Simulation summary

* ZrBr4 adsorbed on bare Cu(111), coverage 1.14 per nm², intact: rev-vdW-DF2 minimum Zr-Cu distance between adsorbate Zr and surface Cu 2.45 Å